DFT results

ilmenite CdTiO3 in R-3 / r2SCAN (remark: doubtful: it includes the strain energy of another functional's geometry) / energy difference ΔE with respect to the Imma phase: -36.91 meV per atom
Ti4AlSiC2 in Pm, no. 6 / PBEsol / formation energy from the elements: -0.7 eV/atom
Cu2ClI in P4mm, no. 99 / PBE+D3(BJ) (remark: doubtful) / ε∞ (isotropic average): 5.674 / long-wavelength index of refraction (isotropic average): 2.382
YLuO3 in R32, no. 155 / vdW-DF-cx (remark: doubtful) / directionally averaged hole effective mass (harmonic mean): 1.915 m0
NbPtNi in Imm2, no. 44 / PET-OMat-S (machine-learned potential) / formation energy from the elements: -0.5 eV/atom
In2Al2PAs3 in Pmm2, no. 25 / PBEsol / theoretical band gap Eg: 0.8 eV
Hg2SSe in P3m1 / Stillinger-Weber (force field) (remark: without LO-TO splitting) / highest-frequency Γ mode without LO–TO splitting: 341 cm^-1
Ge2SnTiO6 in P4mm, no. 99 / LDA (VWN) / theoretical lowest direct band-gap energy E_dir: 2.460 eV
La2YCu3O6 in C2/m, no. 12 / PBEsol / formation energy from the elements: -2.4 eV/atom
BaCa2Sb2 in P-3m1, no. 164 / PBE / softest optical mode frequency at q = 0 (negative if unstable): 68.59 cm^-1
Hf2SnS3Se3, atomically thin sheet, biaxially strained in plane by +1.5% / PBEsol / electron affinity χ: 5.8 eV
InGaAlAs3 in Cm, no. 8 / PBEsol+D3 / directionally averaged hole effective mass (harmonic mean): 0.111 m0